Computed values

Task: estimate the a collision-limit estimate on ωB97M(2)//PBE0-D3(BJ) result for the gas-phase reaction Mo(CO)5(OH2) → Mo(CO)4(OH2) + CO (remark: not checked against measurements).
Answer: log10 of an upper bound on the high-pressure rate constant in s⁻¹ (200 °C) 1.8, log10 of an upper bound on the high-pressure rate constant in s⁻¹ (300 °C) 4.6 and log10 of an upper bound on the high-pressure rate constant in s⁻¹ (400 °C) 6.5

Task: estimate the a collision-limit estimate on PBE0-D3(BJ) result for the gas-phase reaction [AlCl2(OH)]2 → 2 AlCl2(OH) (remark: not checked against measurements).
Answer: log10 of an upper bound on the high-pressure rate constant in s⁻¹ (200 °C) -8.9, log10 of an upper bound on the high-pressure rate constant in s⁻¹ (300 °C) -3.8 and log10 of an upper bound on the high-pressure rate constant in s⁻¹ (400 °C) -0.2

Q: What does a collision-limit estimate on PBE0-D3(BJ) give for the gas-phase reaction TeCl(NiPr2) → TeCl + NiPr2 (remark: not checked against measurements; spin-orbit coupling is treated only roughly)?
A: The log10 of an upper bound on the high-pressure rate constant in s⁻¹ (200 °C) is -2.0, the log10 of an upper bound on the high-pressure rate constant in s⁻¹ (300 °C) is 1.7 and the log10 of an upper bound on the high-pressure rate constant in s⁻¹ (400 °C) is 4.2.

Task: estimate the a collision-limit estimate on r²SCAN-D4//PBE0-D3(BJ) result for the gas-phase reaction TaF2 → TaF + F (remark: not checked against measurements; a ground state's spin is unsure; spin-orbit coupling is treated only roughly; the program warned about an electronic state).
Answer: log10 of an upper bound on the high-pressure rate constant in s⁻¹ (200 °C) -60.4, log10 of an upper bound on the high-pressure rate constant in s⁻¹ (300 °C) -47.1 and log10 of an upper bound on the high-pressure rate constant in s⁻¹ (400 °C) -37.7

Task: estimate the a collision-limit estimate on r²SCAN-D4//PBE0-D3(BJ) result for the gas-phase reaction SiMe3 → SiMe2 + Me (remark: not checked against measurements).
Answer: log10 of an upper bound on the high-pressure rate constant in s⁻¹ (200 °C) -12.3, log10 of an upper bound on the high-pressure rate constant in s⁻¹ (300 °C) -7.0 and log10 of an upper bound on the high-pressure rate constant in s⁻¹ (400 °C) -3.3

Q: What does a collision-limit estimate on r²SCAN-D4//PBE0-D3(BJ) give for the gas-phase reaction Cr(PF3)4 → Cr(PF3)3 + PF3 (remark: not checked against measurements; a ground state's spin is unsure)?
A: The log10 of an upper bound on the high-pressure rate constant in s⁻¹ (200 °C) is 3.9, the log10 of an upper bound on the high-pressure rate constant in s⁻¹ (300 °C) is 7.0 and the log10 of an upper bound on the high-pressure rate constant in s⁻¹ (400 °C) is 9.2.

Q: What does a collision-limit estimate on ωB97M(2)//PBE0-D3(BJ) give for the gas-phase reaction GeMe3(OtBu) → GeMe2(OtBu) + Me (remark: not checked against measurements)?
A: The log10 of an upper bound on the high-pressure rate constant in s⁻¹ (200 °C) is -18.5, the log10 of an upper bound on the high-pressure rate constant in s⁻¹ (300 °C) is -12.1 and the log10 of an upper bound on the high-pressure rate constant in s⁻¹ (400 °C) is -7.5.

Q: What does a collision-limit estimate on CCSD(T)//PBE0-D3(BJ) give for the gas-phase reaction SiCl3(NMe2) → SiCl2(NMe2) + Cl (remark: not checked against measurements)?
A: The log10 of an upper bound on the high-pressure rate constant in s⁻¹ (200 °C) is -33.3, the log10 of an upper bound on the high-pressure rate constant in s⁻¹ (300 °C) is -24.4 and the log10 of an upper bound on the high-pressure rate constant in s⁻¹ (400 °C) is -18.3.

Q: What does a collision-limit estimate on ωB97M(2)//PBE0-D3(BJ) give for the gas-phase reaction [Cu(triaz)]2 → 2 Cu(triaz) (triaz: 1,3-diisopropyltriazenido) (remark: not checked against measurements; the functionals disagree widely)?
A: The log10 of an upper bound on the high-pressure rate constant in s⁻¹ (200 °C) is -28.7, the log10 of an upper bound on the high-pressure rate constant in s⁻¹ (300 °C) is -20.0 and the log10 of an upper bound on the high-pressure rate constant in s⁻¹ (400 °C) is -13.9.

Task: estimate the a collision-limit estimate on ωB97M-V//PBE0-D3(BJ) result for the gas-phase reaction ZrCp2I2 → ZrCp2I + I (remark: not checked against measurements).
Answer: log10 of an upper bound on the high-pressure rate constant in s⁻¹ (200 °C) -12.7, log10 of an upper bound on the high-pressure rate constant in s⁻¹ (300 °C) -7.6 and log10 of an upper bound on the high-pressure rate constant in s⁻¹ (400 °C) -3.9

Task: estimate the a collision-limit estimate on ωB97M(2)//PBE0-D3(BJ) result for the gas-phase reaction [BCl2(NH2)]2 → 2 BCl2(NH2) (remark: not checked against measurements).
Answer: log10 of an upper bound on the high-pressure rate constant in s⁻¹ (200 °C) 12.7

Q: What does a collision-limit estimate on r²SCAN-D4//PBE0-D3(BJ) give for the gas-phase reaction Cr(CO)5(thf) → Cr(CO)5 + THF (thf: tetrahydrofuran) (remark: not checked against measurements)?
A: The log10 of an upper bound on the high-pressure rate constant in s⁻¹ (200 °C) is 7.2, the log10 of an upper bound on the high-pressure rate constant in s⁻¹ (300 °C) is 9.2 and the log10 of an upper bound on the high-pressure rate constant in s⁻¹ (400 °C) is 10.6.